First-principles data

| Crystal | Symmetry | lab value | Theory | Remark | Formation energy [eV atom⁻¹] |
|---|---|---|---|---|---|
| Ti3Sb | #63 | - | DFT (r2SCAN) | - | -0.41 |
| CaSe2 | #63 | - | hybrid DFT (HSE06) | - | -1.28 |
| Ti3CoPt2Ge3 | #155 | - | PET-OMat-S (machine-learned potential) | - | -0.69 |
| Ti3Ta3C4Si2 | #156 | - | MS1 | doubtful: it includes the strain energy of another functional's geometry | -0.68 |
| CdTe | #136 | CdTe (F-43m): formation enthalpy -102 kJ/mol, or -0.529 eV/atom (298 K) | SCAN+rVV10 | - | -0.39 |
| HfRhPtAl | #119 | - | DFT-PBEsol | - | -1.01 |
| Ni6GeAs | #123 | - | SCAN | doubtful: it includes the strain energy of another functional's geometry | -0.24 |
| HfSn2S4Se2 | #8 | - | DFT (LDA) | - | -0.78 |
| CdInPS | #160 | - | hybrid DFT (HSE06) | doubtful: it includes the strain energy of another functional's geometry | -0.52 |
| Cs3KRb2Au3Cl3 | #8 | - | r2SCAN+D4 | - | -1.23 |
| WTiC2 | #38 | - | SCAN | doubtful: it includes the strain energy of another functional's geometry | -0.18 |
| ScZrRu2 | #123 | - | r2SCAN+rVV10 | - | -0.72 |
| PtSn3S7Se | #160 | - | DFT (r2SCAN) | - | -0.50 |
| CsZnI3 | #36 | - | PBEsol+D3(BJ) | doubtful: it relaxed to a cell whose proportions differ from the given one's by over 8% | -1.33 |
| Ba2MgS2BrCl | #107 | - | hybrid DFT (HSE06) | - | -2.19 |
| Bi3SbP4S4 | #1 | - | PET-MAD-S 1.6+D3(BJ) (machine-learned potential) | - | -0.11 |
| TaCu | #187 | - | DFT-PBEsol | - | 0.26 |
| CsInS2 | #119 | - | WC | - | -1.06 |
| Sc2AuZn | #123 | - | r2SCAN+SOC | doubtful: it includes the strain energy of another functional's geometry | -0.69 |
| IrAl5 | Pmmm | - | PET-OMat-S (machine-learned potential) | - | -0.30 |
| Ti3Al | #194 | formation enthalpy -23.5 kcal/mol (298 K) | TPSS | - | -0.29 |
| ScZr2N3 | #164 | - | vdW-DF3-opt2 | - | -2.08 |
| Zr2PdSb3 | P-4m2 | - | MS-PBEl | - | -0.66 |
| SrPbHf2O6 | #44 | - | DFT (r2SCAN) | - | -3.30 |